First-principles data

At the PBEsol on r2SCAN geometries level, Mn_Al in cubic ruthenium aluminide (No. 221) (chemical-potential range limited by precipitation of the pure elements or by vacancies forming spontaneously, without other compounds as competing phases) (remark: not checked against measurements) shows a defect formation energy of dissolved Mn, Ru-rich chemical potentials, bulk Mn reference of -0.15 eV and a defect formation energy of dissolved Mn, Al-rich chemical potentials, bulk Mn reference of 1.10 eV.

At the r2SCAN level, Y dissolved interstitially in low-k organosilicate glass (SiCOH) with two CH3 groups for every three Si (charge state 0, averaged over the lowest-energy site in each cell) (remark: not checked against measurements; the glass is a bond-switching model) shows an E_sol (ref. bulk Y) of 0.99 eV and a solution energy relative to a free Y atom of -3.12 eV.

According to rev-vdW-DF2 on r2SCAN+rVV10 geometries, one Ne atom in amorphous SiBCN with 8 at.% H (Si28B24N54C8H10 model) (deepest energy well in a single cell, centered 2.57 Å from the closest atom of the undisturbed matrix, with a closest contact of 2.58 Å between Ne and H) (remark: not checked against measurements; the glass is a bond-switching model) has a solution energy E_sol (gas-phase reference, negative = bound) of -0.10 eV.

At the r2SCAN on r2SCAN+rVV10 geometries level, one Ne atom in amorphous HfSiO4 network (deepest energy well in a single cell, centered 3.04 Å from the closest atom of the undisturbed matrix, with a closest contact of 3.05 Å between Ne and O) (remark: not checked against measurements; a learned potential made the glass) shows a solution energy E_sol (gas-phase reference, negative = bound) of -0.07 eV.

According to r2SCAN, amorphous SiBCN with 8% H and one added Mo atom (total charge +2, EF halfway between the band edges, sample mean over cells with the metal at each cell's lowest-energy site) (remark: not checked against measurements; the glass is a bond-switching model; charge or spin leaves the guest in some cells; the guest binds to a flaw of the glass in some cells; the glass settled further in some cells) has an E_sol (ref. bulk Mo) of 2.22 eV and a solution energy relative to a free Mo atom of -3.40 eV.

At the DD-PBE0 on r2SCAN geometries level, an extra Al atom in amorphous SiO2 with one OH group per six Si (total charge +3, EF halfway between the band edges, sample mean over cells with the metal at each cell's lowest-energy site) (remark: not checked against measurements; the glass is a bond-switching model; the glass settled further in some cells) shows a solution energy relative to a free Al atom of -2.20 eV.

At the RPBE on rescaled r2SCAN geometries level, Cl_i in cubic molybdenum (No. 229) (most stable configuration, Cl chemical potential from HCl (reactant) and H2 (product)) (remark: not checked against measurements) shows a dissolution energy neglecting zero-point vibrations of 7.18 eV and a zero-point-corrected dissolution energy (zero-point term from r²SCAN) of 7.22 eV.

According to optB86b-vdW on r2SCAN geometries, Ti_Ta in hexagonal tantalum nitride (No. 187) (chemical-potential range limited by precipitation of the pure elements or by vacancies forming spontaneously, without other compounds as competing phases) (remark: not checked against measurements) has a defect formation energy of dissolved Ti, Ta-rich chemical potentials, bulk Ti reference of -0.76 eV and a defect formation energy of dissolved Ti, N-rich chemical potentials, bulk Ti reference of -3.43 eV.

According to DD-PBE0 on r2SCAN geometries, one La interstitial in phosphorus-doped silica glass with one P per eight Si (total charge +3, EF halfway between the band edges, sample mean over cells with the metal at each cell's lowest-energy site) (remark: not checked against measurements; the glass is a bond-switching model) has a solution energy relative to a free La atom of -6.95 eV.

At the DD-PBE0 on r2SCAN geometries level, an extra Rh atom in hydrogenated amorphous silicon carbonitride (SiCN:H) with 39% H (charge 0, mean over cells' lowest sites) (remark: not checked against measurements; the glass is a bond-switching model) shows a solution energy relative to a free Rh atom of -2.82 eV.

According to PBEsol on rescaled r2SCAN geometries, C bound to the Ti vacancy in tetragonal titanium trialuminide (No. 139) (C coordinated by 4 Al and 1 Ti, vacancy formation energy included, C referenced to diamond and removed Ti to elemental Ti) (remark: not checked against measurements; a site further from the vacancy may bind it more) has a dissolution energy neglecting zero-point vibrations of 3.48 eV.

According to r2SCAN+rVV10 on r2SCAN geometries, a single Zn interstitial in H-free a-SiOC containing 9% C (charge state 0, averaged over the lowest-energy site in each cell) (remark: not checked against measurements; the glass is a bond-switching model) has an E_sol (ref. bulk Zn) of 0.95 eV and a solution energy relative to a free Zn atom of -0.74 eV.

At the r2SCAN on r2SCAN+rVV10 geometries level, one Ne atom in amorphous SiOCN with 11 at.% H (Si40O40N18C10H14 model) (deepest energy well in a single cell, centered 2.68 Å from the closest atom of the undisturbed matrix, with a closest contact of 2.70 Å between Ne and H) (remark: not checked against measurements; the glass is a bond-switching model) shows a solution energy E_sol (gas-phase reference, negative = bound) of -0.06 eV.

According to RPBE on r2SCAN geometries, Sn_Si in tetragonal molybdenum disilicide (No. 139) (chemical-potential range limited by precipitation of the pure elements or by vacancies forming spontaneously, without other compounds as competing phases) (remark: not checked against measurements; may not be converged with the cell's size) has a defect formation energy of dissolved Sn, Mo-rich chemical potentials, bulk Sn reference of 1.36 eV and a defect formation energy of dissolved Sn, Si-rich chemical potentials, bulk Sn reference of 2.05 eV.

At the r2SCAN level, Nb_Ti in orthorhombic titanium disilicide (No. 70) (chemical-potential range limited by precipitation of the pure elements or by vacancies forming spontaneously, without other compounds as competing phases) (remark: not checked against measurements) shows a defect formation energy of dissolved Nb, Ti-rich chemical potentials, bulk Nb reference of -0.08 eV and a defect formation energy of dissolved Nb, Si-rich chemical potentials, bulk Nb reference of -1.67 eV.

At the r2SCAN on r2SCAN+rVV10 geometries level, one Ar atom in amorphous sp²-bonded BN (at one cell's lowest site, centred 3.05 Å from the nearest atom of the undisturbed glass, closest contact Ar to B 3.09 Å) (remark: not checked against measurements; the glass is a bond-switching model) shows a solution energy E_sol (gas-phase reference, negative = bound) of -0.01 eV.

At the r2SCAN+rVV10 level, one HCl molecule in fluorosilicate glass (SiOF) with 7% F (modelled as Si36F8O68) (at one cell's lowest site, centred 3.09 Å from the nearest atom of the undisturbed glass, closest contact H to O 2.14 Å) (remark: not checked against measurements; the glass is a bond-switching model) shows a solution energy E_sol (gas-phase reference, negative = bound) of -0.41 eV and a ZPE correction to the solution energy of 0.05 eV.

At the PBEsol on r2SCAN geometries level, Ag on N's site in Ta4N5 (I4/m) (the lowest of the inequivalent sites, rich limits set by the pure elements or spontaneous vacancies, ignoring other compounds) (remark: not checked against measurements) shows a defect formation energy of dissolved Ag, Ta-rich chemical potentials, bulk Ag reference of 2.63 eV and a defect formation energy of dissolved Ag, N-rich chemical potentials, bulk Ag reference of 4.90 eV.

According to r2SCAN, B bound to the Al vacancy in cubic nickel monoaluminide (No. 221) (B adjacent to 8 Ni and 6 Al, including the cost of creating the vacancy, B2H6 as B source with H2 as by-product, elemental reservoir for the removed Al) (remark: not checked against measurements) has a dissolution energy neglecting zero-point vibrations of 2.47 eV and a heat of solution with zero-point correction of 2.07 eV.

At the PBEsol on r2SCAN geometries level, Pt_Ta in cubic tantalum carbide (No. 225) (remark: not checked against measurements) shows a dissolution energy of Pt with elemental bulk Pt and Ta as reference states of 5.39 eV.

According to PBEsol on r2SCAN geometries, amorphous HfO2 with one added Ir atom (charge state 0, averaged over the lowest-energy site in each cell) (remark: not checked against measurements; a learned potential made the glass; the glass settled further in some cells) has an E_sol (ref. bulk Ir) of 3.71 eV and a solution energy relative to a free Ir atom of -4.67 eV.

At the PBEsol on r2SCAN geometries level, Co_i in hexagonal molybdenum phosphide (No. 187) (remark: not checked against measurements) shows a dissolution energy of Co, referenced to bulk Co of 2.27 eV.

According to PBEsol on r2SCAN geometries, an interstitial sodium impurity in amorphous hydrogenated carbon (a-C:H, 36% H) (charge state 0, averaged over the lowest-energy site in each cell) (remark: not checked against measurements; the glass is a bond-switching model; charge or spin leaves the guest in some cells) has an E_sol (ref. bulk Na) of 0.54 eV and a solution energy relative to a free Na atom of -0.61 eV.

According to PBEsol on r2SCAN geometries, W_i in tetragonal Ti2CN (No. 141) (alloy with an ordered atomic arrangement) (remark: not checked against measurements; it pushes an atom of Ti off its site) has a dissolution energy of W, referenced to bulk W of 10.33 eV.

At the PBEsol on rescaled r2SCAN geometries level, vacancy-trapped oxygen in cubic gold (No. 225) (O coordinated by 3 Au, vacancy formation energy included, O from H2O releasing H2) (remark: not checked against measurements) shows a dissolution energy neglecting zero-point vibrations of 4.00 eV and a zero-point-corrected dissolution energy (zero-point term from r²SCAN) of 3.75 eV.

At the PBEsol on r2SCAN geometries level, amorphous TaC with one added Ag atom (initially placed in the largest voids and relaxed, averaged over sites) (remark: not checked against measurements; a learned potential made the glass; the glass settled further at some sites) shows an E_sol (ref. bulk Ag) of 0.59 eV.

According to DD-PBE0 on r2SCAN geometries, an interstitial Ru atom in fluorinated silicate glass (SiOF) containing 7% F (total charge +1, EF halfway between the band edges, sample mean over cells with the metal at each cell's lowest-energy site) (remark: not checked against measurements; the glass is a bond-switching model) has a solution energy relative to a free Ru atom of -1.99 eV.

At the RPBE on r2SCAN geometries level, Co_Ta in trigonal ditantalum nitride (No. 162) (chemical-potential range limited by precipitation of the pure elements or by vacancies forming spontaneously, without other compounds as competing phases) (remark: not checked against measurements) shows a defect formation energy of dissolved Co, Ta-rich chemical potentials, bulk Co reference of 2.20 eV and a defect formation energy of dissolved Co, N-rich chemical potentials, bulk Co reference of 1.02 eV.

According to PBE0-D3(BJ) on r2SCAN+rVV10 geometries, one He atom in amorphous Al3O3N network (deepest energy well in a single cell, centered 2.18 Å from the closest atom of the undisturbed matrix, with a closest contact of 2.20 Å between He and Al) (remark: not checked against measurements; a learned potential made the glass) has a solution energy E_sol (gas-phase reference, negative = bound) of 0.33 eV.

According to optB86b-vdW on r2SCAN geometries, Mo_Hf in cubic hafnium nitride (No. 225) (remark: not checked against measurements) has a dissolution energy of Mo with elemental bulk Mo and Hf as reference states of 2.75 eV.

At the PBEsol on rescaled r2SCAN geometries level, I bound to the Sc vacancy in cubic scandium trialuminide (No. 221) (I coordinated by 3 Sc and 9 Al, one Al displaced from its site onto the Sc sublattice, vacancy formation energy included, I referenced to I2 gas and removed Sc to elemental Sc) (remark: not checked against measurements) shows a dissolution energy neglecting zero-point vibrations of 4.82 eV and a zero-point-corrected dissolution energy (zero-point term from r²SCAN) of 4.83 eV.

At the DD-PBE0 on r2SCAN geometries level, amorphous SiO2 with one added Sb atom (total charge -1, EF halfway between the band edges, sample mean over cells with the metal at each cell's lowest-energy site) (remark: not checked against measurements; a learned potential made the glass) shows a solution energy relative to a free Sb atom of 3.05 eV.